rev-vdW-DF2 gives hexagonal BN (under uniaxial strain of -0.8% in the [1-100] direction) a mean transverse strain of 0.068 %. PBE predicts that PbCdI4 (P4/mmm) has a density of 5.761 g/cm³, a mean distance to the nearest neighbour of 3.357 Å, a lattice constant a of 5.509 Å, a lattice constant c of 7.856 Å and a mean distance from the I site to its 10 nearest neighbours of 3.697 Å.